Within WC, Hf3Zr3C2N4 (Amm2) (remark: doubtful: it includes the strain energy of another functional's geometry) is found to have an E<sub>mix</sub> (ref. Zr<sub>3</sub>CN<sub>2</sub> and Hf<sub>3</sub>CN<sub>2</sub>, both I4/mmm) of 0.169 meV/atom.